Computed values

We ran ωB97M-V//ωB97X-D3(BJ) on dissociative ionization of gaseous Cr(CO)4(PH3) to Cr(CO)3(PH3)⁺ + CO + 2e⁻ by electron impact (remark: not checked against measurements; far from the other functionals; a ground state's spin is unsure) and found that its E_th (thermochemical, 0 K) is 7.20 eV. We ran PBE0-D3(BJ)//ωB97X-D3(BJ) on the gas-phase dissociative ionization e⁻ + V(NtBu)Br3 → VBr3 + NtBu⁺ (rearranged) + 2 e⁻ (remark: not checked against measurements; the double hybrid and the other functionals disagree) and found that its E_th (thermochemical, 0 K) is 9.61 eV. We ran r2SCAN-D4//ωB97X-D3(BJ) on the gas-phase ion-pair formation e⁻ + NbF4(OiPr) → NbF3(OiPr)⁺ + F⁻ + e⁻ (remark: not checked against measurements) and found that its E_th (thermochemical, 0 K) is 8.95 eV. We ran CCSD(T)//ωB97X-D3(BJ) on the gas-phase dissociative electron attachment e⁻ + SnCl3(O2CH) → SnCl3 + O2CH⁻ (remark: not checked against measurements) and found that its E_th (thermochemical, 0 K) is 0.26 eV. When the gas-phase dissociative ionization e⁻ + MnCp(C2Me2)(CO) → MnCp(C2Me2) + CO⁺ + 2 e⁻ (C2Me2: 2-butyne) is calculated with ωB97M-V//ωB97X-D3(BJ) (remark: not checked against measurements; a ground state's spin is unsure), the E_th (thermochemical, 0 K) is 14.47 eV. When the gas-phase ion-pair formation e⁻ + TiF(NMe2) → TiF⁻ + NMe2⁺ (rearranged) + e⁻ is calculated with CCSD(T)//ωB97X-D3(BJ) (remark: not checked against measurements), the E_th (thermochemical, 0 K) is 8.44 eV. We ran B2GP-PLYP-D3(BJ)//ωB97X-D3(BJ) on the gas-phase dissociative ionization e⁻ + MgCp(SiH3) → Mg(SiH3) + Cp⁺ + 2 e⁻ (remark: not checked against measurements) and found that its E_th (thermochemical, 0 K) is 11.84 eV. We ran ωB97M-V//ωB97X-D3(BJ) on the gas-phase ion-pair formation e⁻ + Hf(NMe2)3(OAc) → Hf(NMe2)2(OAc)⁺ + NMe2⁻ + e⁻ (remark: not checked against measurements) and found that its E_th (thermochemical, 0 K) is 8.57 eV. When the gas-phase dissociative ionization e⁻ + SeH(OSiMe3) → SeH + OSiMe3⁺ (rearranged) + 2 e⁻ is calculated with PBE0-D3(BJ)//ωB97X-D3(BJ) (remark: not checked against measurements), the E_th (thermochemical, 0 K) is 8.63 eV. When the gas-phase ion-pair formation e⁻ + MoCl4(thf)2 → MoCl4(thf)⁻ + THF⁺ + e⁻ (thf: tetrahydrofuran) is calculated with B2GP-PLYP-D3(BJ)//ωB97X-D3(BJ) (remark: not checked against measurements), the E_th (thermochemical, 0 K) is 7.69 eV. When the gas-phase dissociative electron attachment e⁻ + AsH(NEtMe)2 → AsH(NEtMe) + NEtMe⁻ is calculated with ωB97M-V//ωB97X-D3(BJ) (remark: not checked against measurements), the E_th (thermochemical, 0 K) is 1.69 eV. We ran CCSD(T)//ωB97X-D3(BJ) on the gas-phase dissociative electron attachment e⁻ + Si(SiMe3)Cl3 → SiCl3 + SiMe3⁻ (remark: not checked against measurements) and found that its E_th (thermochemical, 0 K) is 2.70 eV. When gas-phase electron-impact dissociative ionization of AlCl2(hmds) to AlCl2⁺ + hmds, with 2 electrons outgoing (hmds: bis(trimethylsilyl)amido) is calculated with PBE0-D3(BJ)//ωB97X-D3(BJ) (remark: not checked against measurements), the E_th (thermochemical, 0 K) is 12.64 eV. We ran PBE0-D3(BJ)//ωB97X-D3(BJ) on the gas-phase dissociative electron attachment e⁻ + Mg(NH2)(NHtBu) → Mg(NHtBu)⁻ + NH2 (remark: not checked against measurements) and found that its E_th (thermochemical, 0 K) is 2.36 eV. When the gas-phase dissociative ionization e⁻ + W(NtBu)(NMe2) → W(NtBu) + NMe2⁺ (rearranged) + 2 e⁻ is calculated with B2GP-PLYP-D3(BJ)//ωB97X-D3(BJ) (remark: not checked against measurements; a ground state's spin is unsure; spin-contaminated), the E_th (thermochemical, 0 K) is 9.24 eV. We ran PBE0-D3(BJ)//ωB97X-D3(BJ) on the gas-phase dissociative electron attachment e⁻ + AlMe2(NC4H8) → AlMe(NC4H8)⁻ + CH3 (ligand: pyrrolidino) (remark: not checked against measurements) and found that its E_th (thermochemical, 0 K) is 2.50 eV. When the gas-phase ion-pair formation e⁻ + SnH3(NMe2) → SnH3⁻ + NMe2⁺ (rearranged) + e⁻ is calculated with ωB97M-V//ωB97X-D3(BJ) (remark: not checked against measurements), the E_th (thermochemical, 0 K) is 6.41 eV. We ran B2GP-PLYP-D3(BJ)//ωB97X-D3(BJ) on the gas-phase dissociative electron attachment e⁻ + MoCl(PMe3) → Mo(PMe3)⁻ (as loosely held pieces) + Cl (remark: not checked against measurements) and found that its E_th (thermochemical, 0 K) is 4.85 eV. When the gas-phase dissociative ionization e⁻ + WO2Et2 → WO2Et⁺ + C2H5 + 2 e⁻ is calculated with CCSD(T)//ωB97X-D3(BJ) (remark: not checked against measurements), the E_th (thermochemical, 0 K) is 11.38 eV. We ran PBE0-D3(BJ)//ωB97X-D3(BJ) on the gas-phase dissociative electron attachment e⁻ + AsMe2(OtBu) → AsMe2 + OtBu⁻ (remark: not checked against measurements) and found that its E_th (thermochemical, 0 K) is 1.31 eV. When the gas-phase ion-pair formation e⁻ + TeCl(NHtBu) → Te(NHtBu)⁺ + Cl⁻ + e⁻ is calculated with PBE0-D3(BJ)//ωB97X-D3(BJ) (remark: not checked against measurements; a ground state's spin is unsure), the E_th (thermochemical, 0 K) is 6.72 eV. When the gas-phase dissociative electron attachment e⁻ + NbCl4(NHtBu) → NbCl4 + NHtBu⁻ is calculated with ωB97M-V//ωB97X-D3(BJ) (remark: not checked against measurements), the E_th (thermochemical, 0 K) is 1.82 eV. When the gas-phase dissociative electron attachment e⁻ + Ti(OMe)4(SMe2) → Ti(OMe)3(SMe2) + OCH3⁻ is calculated with ωB97M-V//ωB97X-D3(BJ) (remark: not checked against measurements), the E_th (thermochemical, 0 K) is 2.29 eV. When the gas-phase dissociative ionization e⁻ + As(NEtMe)2(OH) → As(NEtMe)2⁺ + OH + 2 e⁻ is calculated with r2SCAN-D4//ωB97X-D3(BJ) (remark: not checked against measurements), the E_th (thermochemical, 0 K) is 9.17 eV.